{"formula": "HfCuZn11", "sg": "C2/m", "xc": "r2SCAN", "unscreened free-electron (Drude) plasma energy [eV]": 5.34, "minimum Drude plasma frequency over polarization directions [eV]": 4.57, "energy of the lowest plasmon mode [eV]": 12.95, "αs (opaque sample) [%]": 36, "daylight transmittance of a 10 nm film [%]": 18, "energy width ΔE of the hyperbolic window [eV]": 0.00}